Computed values

| crystal | system | functional | remark | result |
|---|---|---|---|---|
| amorphous InGaZnO4 | O atom (bonded to 2 In, 1 Ga and 1 Zn at 1.86 to 2.27 Å), defect-free, quenched sample 1 | HSE06 on r2SCAN geometries | such values missed their lab check; a learned potential made the glass | ¹⁷O C_Q 1.81 MHz |
| dried a-SiO2 with strained, exposed Si sites and 1.4 free OH/nm² | HfCl4 adsorbed on a full inhibitor layer of aniline (bound by aniline → C6H6N* + H*; 1.4 per nm²), less one molecule per cell,, 1.45 nm² cell | optB88-vdW//r2SCAN+rVV10 | not checked against measurements; one patch of a glass that a learned potential made; the slab has a lower form | molecular E_ads, negative for exothermic adsorption -1.36 eV |